Formula; Case; Theory; Remark; Change in the cell's outward dipole (at the transition state, from the surface before the step) [e Å]
bare (10-10)-oriented GaN substrate; "etch step (*N)2(*NH)GaF → the surface without it + GaF(g) (GaF leaving; once the site has reacted with 1 HF), 0.99 nm² cell"; r²SCAN+rVV10; "it's only for a move to another site; the saddle may be that of another motion"; 0.25